Computed values

Within ωB97M-V//r²SCAN+rVV10, the reaction C2F3O2* + H2O → CF3COOH + OH* at a full inhibitor layer of CF3COOH (bound by CF3COOH + OH* → C2O2F3* + H2O; 4.2 per nm²) on amorphous HfO$_{2}$ with 6.7×10¹⁴ OH/cm² (in-plane cell area 1.19 nm²) (remark: r2SCAN+rVV10 missed its lab check on layers' densities and losses; one patch of a glass that a learned potential made) is found to have an energy change of reaction from isolated reactants to adsorbed products of 0.27 eV and an energy of the separated products relative to the separated reactants of 1.20 eV.
Within rev-vdW-DF2//r²SCAN+rVV10, the reaction Ru(EtCp)2 → Ru(EtCp)* + EtCp* (Ru(EtCp)2 = bis(ethylcyclopentadienyl)ruthenium) on bare Ru(10-10) (0.92 nm² cell) (remark: not checked against measurements; its electronic state is in doubt; r2SCAN+rVV10's magnetism here may be an artefact) is found to have a reaction energy from the separated reactants to the adsorbed products, with the surface annealed of -3.63 eV.
The reaction Mn(EtCp)2 → C14H17Mn* + H* (by C-H scission, on the surface's metal atoms; Mn(EtCp)2 = bis(ethylcyclopentadienyl)manganese) on pristine (100) surface of TiN (in-plane cell area 1.16 nm²) was studied in r²SCAN+rVV10 (remark: not checked against measurements; the gas's spin state is unsure; the product is barely a minimum), where its energy change of reaction from isolated reactants to adsorbed products equals -1.28 eV.
Within ωB97M-V//r²SCAN+rVV10, the reaction C6H6N* + H2 → aniline + H* at a full inhibitor layer of aniline (bound by aniline → C6H6N* + H*; 1.4 per nm²) on SiO$_{2}$ (amorphous, dried, strained exposed Si, 1.4 free OH/nm²) (in-plane cell area 1.45 nm²) (remark: r2SCAN+rVV10 missed its lab check on layers' densities and losses; one patch of a glass that a learned potential made; the slab has a lower form) is found to have an energy change of reaction from isolated reactants to adsorbed products of 0.58 eV, an energy of the separated products relative to the separated reactants of 1.19 eV, an overall energy change from isolated reactants to isolated products (with annealing of the surface) of 0.94 eV and a product desorption energy of 0.61 eV.
The reaction C3H9Si* → CH3* + C2H6Si* at a full inhibitor layer of chlorotrimethylsilane (bound by SiMe3Cl → SiC3H9* + Cl*; 2.0 per nm²) on bare W(110) (1.48 nm² cell) was studied in rev-vdW-DF2//r²SCAN+rVV10 (remark: r2SCAN+rVV10 missed its lab check on layers' densities and losses; the products may lie far above their lowest places), where its ΔE$_{rxn}$ (adsorbed products) equals 0.47 eV.
Within r²SCAN+rVV10, the reaction Ru(EtCp)2 → C14H17Ru* + H* (by C-H scission; Ru(EtCp)2 = bis(ethylcyclopentadienyl)ruthenium) at a full inhibitor layer of aniline (bound by aniline + OH* → C6H6N* + H2O; 2.7 per nm²), less one molecule per cell, on native oxide of molybdenum, modeled as amorphous MoO$_{3}$ with 4.1 OH per nm² (in-plane cell area 1.46 nm²) (remark: not checked against measurements; a structure isn't fully relaxed; one patch of a glass that a learned potential made) is found to have an energy change of reaction from isolated reactants to adsorbed products of -0.27 eV.
The reaction RuO4 → RuO3* + O* at a full inhibitor layer of octylphosphonic acid (bound by OctPO3H2 → PC8H18O3* + ½ H2; 5.4 per nm²) on bare Cu(111) (1.48 nm² cell) was studied in r²SCAN+rVV10 (remark: not checked against measurements; the inhibitors move aside, over an unknown barrier), where its energy change of reaction from isolated reactants to adsorbed products equals -0.15 eV.